{"formula": "orthorhombic AuSrBaGe2Si", "sg": "Fmmm", "xc": "r2SCAN", "field gradient Vzz (Au) [×10²¹ V/m²]": 33.3, "field gradient's asymmetry (Au)": 0.31, "quadrupole coupling size (Au) [MHz]": 440, "highest NQR line (Au) [MHz]": 223}
{"formula": "hexagonal SnIrSc", "sg": "P6_3/mmc", "xc": "r2SCAN", "quadrupole coupling size (Ir) [MHz]": 695, "highest NQR line (Ir) [MHz]": 347}
{"formula": "orthorhombic K2AuI5O15", "sg": "Cmc2_1", "case": "197Au Mössbauer spectrum", "xc": "r2SCAN", "quadrupole splitting (Au) [mm/s]": 1.66, "field gradient Vzz (Au) [×10²¹ V/m²]": 15.6, "field gradient's asymmetry (Au)": 0.12}
{"formula": "triclinic Al2ZnSe3S", "sg": "P1", "xc": "r2SCAN", "rms displacement along one axis at 298 K (Zn) [Å]": 0.111, "rms displacement along one axis at 298 K (Al) [Å]": 0.097, "rms displacement along one axis at 298 K (Se) [Å]": 0.097, "rms displacement along one axis at 298 K (S) [Å]": 0.099}
{"formula": "orthorhombic C6H8MnN2O4S", "sg": "Cmcm", "xc": "r²SCAN + SOC", "orbital moments (spins along [1 0.56 0], Mn) [μB]": 0.002, "orbital moments (spins along c, Mn) [μB]": 0.002}
{"formula": "triclinic divanadium pentoxide", "sg": "P-1", "xc": "r2SCAN", "electron polaron mass [m_e]": 9.9}
{"formula": "Ca2AuZn4Ga3", "sg": "P-4m2", "case": "197Au Mössbauer spectrum", "xc": "r2SCAN", "quadrupole splitting (Au) [mm/s]": -0.37, "field gradient Vzz (Au) [×10²¹ V/m²]": -3.50, "field gradient's asymmetry (Au)": 0.00}
{"formula": "MgPSe3(0001) with a PbSe(110) overlayer", "xc": "r²SCAN+rVV10 with HSE06 band edges", "remark": "this method missed its lab check", "conduction offset (film less substrate) [eV]": -0.83}
{"formula": "tetragonal Ca5Ge2Sb", "sg": "I4/mcm", "xc": "r2SCAN", "net magnetic moment [μB per atom]": 0.00}
{"formula": "tetragonal Ba2OTe", "sg": "P4/nmm", "xc": "r²SCAN + SOC", "undoped carriers of each sign (900 K) [per cm³]": 3.6e+14}
{"formula": "monoclinic NpNa3I7", "sg": "Cm", "xc": "r²SCAN+rVV10", "exfoliation energy [meV/Å²]": 7.9, "exfoliation energy [meV/atom]": 51, "layer step in vacuum level [eV]": 0.47}
{"formula": "tetragonal GaIrMo", "sg": "I4mm", "xc": "r2SCAN", "quadrupole coupling size (Ir) [MHz]": 104, "highest NQR line (Ir) [MHz]": 51.8}
{"formula": "monoclinic Hg2BaRb2Se4", "sg": "C2/m", "xc": "r²SCAN+rVV10", "field gradient Vzz (Hg) [×10²¹ V/m²]": -18.3, "field gradient's asymmetry (Hg)": 0.95, "quadrupole coupling size (Hg) [MHz]": 171, "highest NQR line (Hg) [MHz]": 97.8}
{"formula": "rhombohedral magnesium selenide", "sg": "R3m", "xc": "r²SCAN+rVV10", "rms displacement at 298 K (Mg, c) [Å]": 0.129, "rms displacement at 298 K (Mg, perpendicular to c) [Å]": 0.124, "rms displacement at 298 K (Se, c) [Å]": 0.118, "rms displacement at 298 K (Se, perpendicular to c) [Å]": 0.116}
{"formula": "orthorhombic MnCaSrTe3", "sg": "Cmcm", "xc": "r²SCAN + SOC", "orbital moments (spins along [1 −0.01 0], Mn) [μB]": 0.037, "orbital moments (spins along [0.06 1 0], Mn) [μB]": 0.032}
{"formula": "NbAuZn2", "sg": "P4/mmm", "xc": "r2SCAN", "field gradient Vzz (Au) [×10²¹ V/m²]": 6.75, "field gradient's asymmetry (Au)": 0.00}
{"formula": "orthorhombic SnHfO4", "sg": "Cmmm", "case": "manganese-for-hafnium substitution", "xc": "r²SCAN with HSE06 band edges", "remark": "further charges may be stable", "zero phonon line (hole capture at charge -1) [eV]": 2.76, "relaxation energy (hole capture at charge -1) [eV]": 0.91, "mean phonon energy (hole capture at charge -1) [meV]": 68, "lower bound on the Huang Rhys factor (hole capture at charge -1)": 13.4, "classical barrier to nonradiative capture (hole capture at charge -1) [eV]": 0.93, "emission peak if radiative (hole capture at charge -1) [eV]": 1.84}
{"formula": "monoclinic CrMnF5", "sg": "C2/c", "xc": "r²SCAN + SOC", "magnetic anisotropy constant [MJ/m³]": 0.016, "magnetic anisotropy energy [meV per magnetic atom]": 0.0044}
{"formula": "tetragonal Ga4AuNi3Y2", "sg": "P-4m2", "xc": "r2SCAN", "field gradient Vzz (Au) [×10²¹ V/m²]": -1.18, "field gradient's asymmetry (Au)": 0.00, "quadrupole coupling size (Au) [MHz]": 15.6, "highest NQR line (Au) [MHz]": 7.82}
{"formula": "Mn2FeAl", "sg": "P4mm", "xc": "r²SCAN + SOC", "magnetic anisotropy constant [MJ/m³]": -0.69, "magnetic anisotropy energy [meV per magnetic atom]": -0.077}
{"formula": "high-barium disilicate", "case": "oxygen self-interstitial", "xc": "r²SCAN with HSE06 band edges", "transition level above valence band (+2/+1) [eV]": 0.31}
{"formula": "cubic Ir4MgLa", "sg": "F-43m", "case": "193Ir Mössbauer spectrum", "xc": "r2SCAN", "quadrupole splitting (Ir) [mm/s]": -3.40, "field gradient Vzz (Ir) [×10²¹ V/m²]": -22.0, "field gradient's asymmetry (Ir)": 0.00}
{"formula": "orthorhombic CdAuEu", "sg": "Pnma", "xc": "r2SCAN", "field gradient Vzz (Au) [×10²¹ V/m²]": 21.4, "field gradient's asymmetry (Au)": 0.74}
{"formula": "HfO2", "sg": "Pca21", "case": "interstitial Ru", "xc": "r²SCAN with HSE06 band edges", "remark": "further charges may be stable", "zero phonon line (hole capture at charge +1) [eV]": 3.49, "relaxation energy (hole capture at charge +1) [eV]": 1.80, "mean phonon energy (hole capture at charge +1) [meV]": 47, "lower bound on the Huang Rhys factor (hole capture at charge +1)": 38.7, "classical barrier to nonradiative capture (hole capture at charge +1) [eV]": 0.40, "emission peak if radiative (hole capture at charge +1) [eV]": 1.69}
{"formula": "Ca2RhIrO6", "sg": "C2/m", "case": "193Ir Mössbauer spectrum", "xc": "r2SCAN", "quadrupole splitting (Ir) [mm/s]": -0.51, "field gradient Vzz (Ir) [×10²¹ V/m²]": -3.04, "field gradient's asymmetry (Ir)": 0.69}
{"formula": "orthorhombic CoCrTi", "sg": "Amm2", "xc": "r²SCAN + SOC", "magnetic anisotropy constant [MJ/m³]": 0.0069, "magnetic anisotropy energy [meV per magnetic atom]": 0.0008}
{"formula": "A-type dipraseodymium trioxide", "xc": "r2SCAN", "hole polaron mass [m_e]": 4.8}
{"formula": "monoclinic Al2ZnCa8", "sg": "C2/m", "xc": "r2SCAN", "quadrupole coupling size (Al) [MHz]": 4.58, "highest NQR line (Al) [MHz]": 1.25}
{"formula": "half-Heusler titanium cobalt antimonide", "sg": "F-43m", "xc": "r²SCAN0", "formation energy [eV per atom]": -0.54}
{"formula": "tetragonal aluminum orthoniobate", "sg": "I4_1md", "case": "T = 300 K", "xc": "r2SCAN", "frequency below which heat is carried in 100 nm grains (50%) [cm-1]": 112, "frequency below which heat is carried in 100 nm grains (90%) [cm-1]": 286}
{"formula": "BaAuIn2", "sg": "Cmcm", "case": "197Au Mössbauer spectrum", "xc": "r2SCAN", "quadrupole splitting (Au) [mm/s]": 1.08, "field gradient Vzz (Au) [×10²¹ V/m²]": 9.47, "field gradient's asymmetry (Au)": 0.67}
{"formula": "CrB-type manganese monoboride", "xc": "r²SCAN + SOC", "orbital moments (spins along c, Mn) [μB]": 0.024, "orbital moments (spins along a, Mn) [μB]": 0.022}